Calculated properties

Within transition-state theory on rev-vdW-DF2//r²SCAN+rVV10, the reaction O-H* + Ru(tmm)(CO)3 → O-Ru(CO)3(tmm·H)* (Ru(tmm)(CO)3 = tricarbonyl(trimethylenemethane)ruthenium) at a full inhibitor layer of butylphosphonic acid (bound by BuPO3H2 + OH* → PC4H10O3* + H2O; 3.4 per nm²), less one molecule per cell, on amorphous TiO2 with 4.1 OH per nm² (1.46 nm² cell, gas at 10 Pa) (remark: not checked against measurements; a higher saddle may lie on the way; a lower path may exist; from a constrained structure, not a true saddle; one patch of a glass that a learned potential made; the reference layer relaxed to a lower form; with estimated vibrations) is found to have a log10(k/s⁻¹) from the adsorbed state at 250 °C of -13.5.